DFT results

Task: estimate the r2SCAN meta-GGA result for an In atom (bonded to 6 O; 2.64 Å from the defect) at interstitial H (charge -1; as a hydroxyl; nearest metals Ga at 2.4 Å, Ga at 2.4 Å, In at 2.6 Å, In at 2.7 Å and In at 2.9 Å) in amorphous InGaZnO4 cooled from the melt at 3 K/ps (remark: such values missed their lab check, which had only other elements; a learned potential made the glass; metals trap two of the electrons, and in HSE06 such forms are almost never as stable as charge +1; the sign means little, as η is near 1).
Answer: ¹¹⁵In quadrupolar coupling constant C_Q -272 MHz and EFG tensor asymmetry 0.95